LiHg2TlTe4 (space group Ama2) was studied in AK13, where its computed bandgap equals 0.52 eV. Within optB86b-vdW, Rh4CoSi2 (space group R-3m) (spins 120° spiral) is found to have a maximum atom-resolved spin moment of 1.618 Bohr magnetons. Within PET-OMAD-S (machine-learned potential), Ni5GaP (space group #123) ((100) biaxial strain, ε = +2%) is found to have a strain-induced change in total energy of 7.102 meV atom⁻¹ and an average in-plane stress (σxx + σyy)/2 (tensile > 0) of 4.873 GPa. SrAuPb2Ge (space group #107) was studied in BEEF-vdW, where its atomic volume equals 29.9 Å³/atom.